Computed values

rev-vdW-DF2 gives CHCHCHCHCHCH(ads) on Rh(100) an adsorbate net charge from Bader charge analysis of -0.50 e, a ΔWF on adsorption, 1.16 nm² per adsorbate of -0.72 eV and a highest harmonic wavenumber of the adsorbate of 2999 cm-1. rev-vdW-DF2 predicts that HCO adsorbed on Ru(10-15) precovered with 2.2 tmm per nm² (1.35 nm² cell, tmm: trimethylenemethane) (remark: the layer has a lower arrangement that the search missed; the search may have missed a lower arrangement of the layer) has an adsorbate net charge from Bader charge analysis of -0.79 e, a change in surface work function after adsorption of 0.04 eV and a highest harmonic wavenumber of the adsorbate of 2871 cm-1. rev-vdW-DF2 predicts that Ir(Me-amd)(CO)2 adsorbed on Ir(111) precovered with 7.4 Si per nm² (1.61 nm² cell, Me-amd: N,N'-dimethylacetamidinate) (remark: the surface itself rearranges) has an adsorbate net charge from Bader charge analysis of -0.92 e, a change in surface work function after adsorption of -0.90 eV and a highest harmonic wavenumber of the adsorbate of 3084 cm-1.